Calculated properties

| Formula | Space group | Case | Theory | V/N [Å³/atom] |
|---|---|---|---|---|
| monoclinic strontium hafnium iridium oxide (Sr₂HfIrO₆) | C2/m | at 10 GPa | DFT (PBEsol) | 12.2 |